{"formula": "oxygen interstitial in a-In2O3", "case": "at a site where it rests at charge 0 as a peroxide ion, with O bonded to In at 2.21 Å, In at 2.42 Å, and O bonded to In at 2.25 Å, In at 2.32 Å, In at 2.56 Å", "xc": "r²SCAN", "remark": "a learned potential made the glass; not checked against measurements, and a related check on crystals missed; a single hole may be bound too weakly; one site in one model", "(0/-) CTL below the CBM [eV]": 0.74, "(-/2-) CTL below the CBM [eV]": 0.73, "(0/-) CTL above the VBM [eV]": 0.18, "(-/2-) CTL above the VBM [eV]": 0.19}
{"formula": "V_O in a-In-Ge-O (In:Ge = 5:1)", "case": "mean over 6 sites with 4 In around the O site", "xc": "HSE06", "remark": "a learned potential made the glass; not checked against measurements; the RPA puts such levels lower in energy; some of its traps are shallow in r2SCAN, and may ionise in a larger cell; leaves out sites that trap nothing; at some sites another trap is over 1 eV lower", "depth of the +2/0 charge-transition level below the conduction-band minimum, same site for both charge states [eV]": -0.33}
{"formula": "chlorine incorporated in place of oxygen in a low-density amorphous InGaZnO4 network (mass density 5.53 g/cm³)", "case": "at an O site originally bonded to In at 2.14 Å, In at 2.18 Å, In at 2.25 Å, In at 2.26 Å", "xc": "HSE06", "remark": "a learned potential made the glass; not checked against measurements; one site in one model; one of its charges may have a lower form; the ion has left its site, so it's more like an interstitial near a neutral vacancy; in a larger cell the conduction band may take its electrons", "(+/-) CTL below the CBM [eV]": -0.55}
{"formula": "interstitial oxygen in amorphous indium gallium oxide (In:Ga = 1:5)", "case": "at a site where it rests at charge 0 as a peroxide ion, with O bonded to Ga at 1.97 Å, Ga at 2.01 Å, and O bonded to Ga at 1.92 Å, Ga at 2.02 Å", "xc": "HSE06 (relaxed in HSE06)", "remark": "a learned potential made the glass; not checked against measurements, and a related check on crystals missed; one site in one model; a lower form of another sort isn't counted", "(0/-) CTL below the CBM [eV]": 0.71}